Simulation summary

Compound & Case & Theory & Remark & Desorption energy (E$_{des}$) of the etch product [eV] \\
\hline
fluorinated monoclinic HfO2(-111), with 18.3 F per nm² & reaction Hf(NH2)3* + F* → Hf vacancy + HfF(NH2)3(g) at a top Hf atom (originally bonded to already come out onto the surface, 6.3 Å from its site, and has 6 F), in a rebuilt form of the surface, 1.31 nm² cell & RPBE//r2SCAN+rVV10 & not checked against measurements; the surface has many rebuilt forms, and lower ones may exist; the surface is metastable, as it has a lower form & 0.90 \\
α-AlF$_{3}$(01$\bar{1}$2), six-coordinated site & reaction Al* + 3 F* → Al vacancy + AlF3(g) at a top Al atom (originally bonded to 6 F), 1.92 nm² surface cell & RPBE//r2SCAN+rVV10 & not checked against measurements & 3.32 \\
fluorinated α-Al$_{2}$O$_{3}$(0001) with 10.2 F/nm² & reaction Al(C2H5)2* + F* → Al vacancy + AlF(C2H5)2(g) at a top Al atom (originally bonded to 3 F and 3 O), with surface reconstruction, 1.37 nm² surface cell & RPBE//r2SCAN+rVV10 & not checked against measurements; a state may be metastable; the starting site has a lower form; the surface has many rebuilt forms, and lower ones may exist & 1.57 \\
HfF$_{4}$ (100) & reaction Hf(C2H5)2* + 2 F* → Hf vacancy + HfF2(C2H5)2(g) at a top Hf atom (originally bonded to 6 F), 1.52 nm² surface cell & ωB97M-V//r2SCAN+rVV10 & not checked against measurements & 3.52 \\